Computed values

When an In atom (bonded to 5 O and 1 H; to 6 O without the defect; 2.23 Å from the defect) at an O vacancy holding one H (charge +1; as H on metal; the missing O was bonded to 3 In and 1 Ga; nearest metals In at 2.1 Å, In at 2.3 Å, In at 2.3 Å, Ga at 2.4 Å and Ga at 3.7 Å) in amorphous In-Ga-Zn oxide (In:Ga:Zn = 3:2:1) is calculated with r²SCAN (remark: not checked against measurements; a learned potential made the glass; without the cell's charged background, about 0.2 eV higher per unit of positive charge; with the core hole its sign may differ), the ΔEB(In 1s, initial state) with respect to the pristine-film In average is 0.18 eV and the initial-state In 1s core-level shift (CLS) from the same atom's binding energy in the pristine structure is 0.39 eV.

When an In atom (bonded to 5 O and 1 H; to 6 O without the defect; 2.40 Å from the defect) at interstitial H (charge -1; as H on metal; nearest metals In at 2.1 Å, In at 2.2 Å, In at 2.4 Å, In at 2.5 Å and In at 3.2 Å) in glassy In2O3 is calculated with r²SCAN (remark: not checked against measurements; a learned potential made the glass; usually not the lowest form at this charge; includes a lasting rearrangement of the glass; without the cell's charged background, about 0.2 eV higher per unit of positive charge; with the core hole its sign may differ), the ΔEB(In 1s, initial state) with respect to the pristine-film In average is -0.19 eV and the initial-state In 1s core-level shift (CLS) from the same atom's binding energy in the pristine structure is 0.13 eV.